Calculated properties

Ir_6/ML-MoS2 (ML = monolayer), putative global minimum, unreacted with the surface
functional: r2SCAN+rVV10
remark: this method missed its lab check; rests on an intact structure that is metastable against reacting with the surface
fragmentation energy, N → 4 + 2 atoms, both fragments adsorbed: 3.37 eV
fragmentation energy, N → 3 + 3 atoms, both fragments adsorbed: 3.84 eV

InAl7N8 (Cm), antimony-for-aluminum substitution, ordered-alloy cell, site 2a, N coordination number 4, mean interatomic distance to these N atoms 1.91 Å
functional: DD-RSH-CAM
remark: a charge may not be stable
ZPL energy for hole capture by the +1 charge state: 3.33 eV
Franck-Condon shift d_FC for capture of a hole by a center of charge +1: 1.13 eV
average phonon energy ⟨ħω⟩ for hole trapping at a defect of charge +1: 72 meV
lower limit of the Huang-Rhys parameter for hole capture at q = +1: 15.7
classical energy barrier for hole capture by multiphonon emission at charge +1: 1.08 eV
emission maximum assuming radiative hole capture by a center of charge +1: 2.21 eV

oxygen vacancy in amorphous Ga–Zn–O (Ga:Zn = 1:5), model 4 (150 atoms/cell)
functional: HSE06
remark: a learned potential made the glass; not checked against measurements; the RPA puts such levels lower in energy
CTL (+2/0) depth from the CBM, most stable site at each charge: 0.12 eV

NH2NH on F/Ru(0001) at an F precoverage of 9.8 atoms/nm², lateral cell area: 1.02 nm²
functional: RPBE//rev-vdW-DF2
remark: the same calculation in rev-vdW-DF2 missed its lab check on clean surfaces
formation energy (reference species: NH3(g), H2(g)): 0.70 eV
adsorption energy relative to that on the clean surface (positive = destabilized): -0.38 eV

F-atom loss on electron ionization of gaseous CH2=CF (products: CH2C⁺ + F + 2 e⁻), parent molecule: 1-fluorovinyl radical
functional: ωB97M-V//ωB97X-D3(BJ)
remark: not checked against measurements
0 K thermochemical limit for the reaction: 15.01 eV

amorphous SiO2 with 4.1×10¹⁴ OH/cm², reaction O-H* + MoO2Cl2 → O-MoO2Cl* + HCl at a full inhibitor layer of methanesulfonic acid (bound by MeSO3H + OH* → CH3SO3* + H2O; 3.4 per nm²), less one molecule per cell,, at a gas pressure of 10 Pa, in a 1.45 nm² simulation cell
functional: transition-state theory on ωB97M-V//r2SCAN+rVV10
remark: not checked against measurements; one patch of a glass that a learned potential made; the slab has a lower form; with estimated vibrations
lg(r_net / s⁻¹) per site, competing pathways excluded, T = 250 °C: -2.7
lg(r_net / s⁻¹) per site, competing pathways excluded, T = 400 °C: -2.4
lg(r_net / s⁻¹) per site, competing pathways excluded, T = 550 °C: -2.1

zinc-blende SiGe (F-43m), interstitial F next to interstitial H, an ordered alloy, charge 0, C3v symmetry, local vibrational mode: the highest of 5, mainly a stretch of Ge-H
functional: RPBE at r2SCAN's lattice
remark: rough, as the stretch pulls hard on its neighbours
harmonic vibrational frequency (64-site supercell, single k-point): 1953 1/cm

gas-phase ion-pair formation e⁻ + Mg(NH2)(NEt2) → Mg(NH2)⁻ + NEt2⁺ (rearranged) + e⁻
functional: B2GP-PLYP-D3(BJ)//ωB97X-D3(BJ)
remark: not checked against measurements
0 K thermochemical limit for the reaction: 7.15 eV

gas-phase abstraction Mo(PhEt)2 + H → Mo(cyclo[C(CHCH3)CHCHCHCHCH])(PhEt) + H2, PhEt: ethylbenzene
functional: transition-state theory with Eckart tunneling on PBE0-D3(BJ)//ωB97X-D3(BJ)
remark: not checked against measurements
log₁₀ of the rate coefficient in cm³ molecule⁻¹ s⁻¹ at 100 °C in the high-pressure limit: -11.8
log₁₀ of the rate coefficient in cm³ molecule⁻¹ s⁻¹ at 200 °C in the high-pressure limit: -11.5
log₁₀ of the rate coefficient in cm³ molecule⁻¹ s⁻¹ at 300 °C in the high-pressure limit: -11.2
log₁₀ of the rate coefficient in cm³ molecule⁻¹ s⁻¹ at 400 °C in the high-pressure limit: -11.0

amorphous indium gallium zinc oxide with an atomic ratio of In:Ga:Zn = 2:1:1, O atom (bonded to 2 In and 1 Ga; 2.78 Å from the defect) at interstitial H (charge -1; as a hydroxyl; nearest metals In at 2.8 Å, In at 2.8 Å, In at 2.9 Å, In at 3.0 Å and In at 3.1 Å)
functional: r²SCAN
remark: not checked against measurements; a learned potential made the glass; it may ionize in a larger cell; metals trap two of the electrons, and in HSE06 such forms are almost never as stable as charge +1; includes a lasting rearrangement of the glass; without the cell's charged background, about 0.2 eV higher per unit of positive charge; with the core hole its sign may differ
initial-state O 1s binding energy relative to the average for oxygen in the defect-free film: 0.27 eV
defect-induced initial-state shift in the O 1s binding energy of the same atom: -0.17 eV

the reaction Ni(EtCp)2(g) + 2 SiH3CH3(g) → NiSi2(s) + 2 cyclo[C(CCH2)CHCHCHCH](g) + 6 H2(g) + 2 CH3(g)
functional: rev-vdW-DF2
remark: this method missed its lab check, putting depositions too far uphill
E_elec(products) − E_elec(reactants): 8.24 eV
Gibbs free energy change at 200 °C for gaseous reactants and products each at 1 bar: 2.80 eV
Gibbs free energy change at 300 °C for gaseous reactants and products each at 1 bar: 1.90 eV
Gibbs free energy change at 400 °C for gaseous reactants and products each at 1 bar: 0.98 eV

reaction Ni(Me-amd)* + H* → Ni* + HMe-amd* on Ni-terminated δ-Ni2Si(100) (axes b < a < c), HMe-amd: N,N'-dimethylacetamidine, Me-amd: N,N'-dimethylacetamidinate
functional: r2SCAN+rVV10//rev-vdW-DF2
remark: this method puts whole depositions too far uphill
reaction energy E_rxn, non-interacting separate adsorbates: 0.15 eV

InGaZnO4 (amorphous, low density, 5.24 g/cm³), O atom (of a hydroxyl; neighbours In at 2.02 Å (which has 4 O), In at 2.12 Å (5 O); H at 0.996 Å; 1.0 Å from the defect) at interstitial H (charge +1; as a hydroxyl; nearest metals Zn at 2.4 Å, In at 2.5 Å, In at 2.7 Å, In at 2.7 Å and Zn at 3.6 Å)
functional: LAK ΔSCF on r2SCAN geometries
remark: a learned potential made the glass; without the cell's charged background, about 0.2 eV higher per unit of positive charge
E_B(O 1s) − ⟨E_B(O 1s, defect-free film)⟩: 1.03 eV

amorphous indium gallium zinc oxide with an atomic ratio of In:Ga:Zn = 5:1:3, Zn atom (bonded to 4 O; 3.14 Å from the defect) at interstitial H (charge -1; as a hydroxyl; nearest metals Ga at 2.4 Å, Ga at 2.5 Å, In at 2.6 Å, Zn at 3.0 Å and In at 3.1 Å)
functional: r²SCAN
remark: not checked against measurements; a learned potential made the glass; it may ionize in a larger cell; metals trap two of the electrons, and in HSE06 such forms are almost never as stable as charge +1; includes a lasting rearrangement of the glass; without the cell's charged background, about 0.2 eV higher per unit of positive charge; with the core hole its sign may differ
initial-state Zn 1s binding energy relative to the average for zinc in the defect-free film: -0.02 eV
defect-induced initial-state shift in the Zn 1s binding energy of the same atom: -0.01 eV

β-Si3N4 (P63/m), phosphorus-for-silicon substitution, most favourable atomic arrangement for each defect charge
functional: DD-r2SCAN
remark: not checked against measurements
relaxation volume for q = +1, E_F at the VBM: -3.1 Å³
V_rel (q = +1, E_F = CBM): -0.8 Å³
biaxial strain coefficient of the formation energy ((001) plane, tensile strain positive) in charge state +1, Fermi energy at the valence-band maximum: 63 meV/%
strain derivative of the defect formation energy for uniaxial stress along [100] (tensile strain positive), charge state +1, E_F at the VBM, minimum over defect orientations: 7 meV/%
formation energy change per unit tensile strain under [100] uniaxial stress, highest value over orientations, q = +1, E_F at the valence band maximum: 25 meV/%

ZrNi2Si2 (I4/mmm), DFT-r2SCAN optimised crystal structure
functional: HSE06
ballistic-limit conductance per cross-sectional area, current crossing the (001) plane: 0.907 ×10¹⁵ S/m²
ballistic-limit conductance per cross-sectional area, current crossing the (100) plane: 0.691 ×10¹⁵ S/m²
ballistic-limit conductance per cross-sectional area, current crossing the (110) plane: 0.665 ×10¹⁵ S/m²
ballistic-limit conductance per cross-sectional area, current crossing the (101) plane: 0.734 ×10¹⁵ S/m²
ballistic-limit conductance per cross-sectional area, current crossing the (111) plane: 0.676 ×10¹⁵ S/m²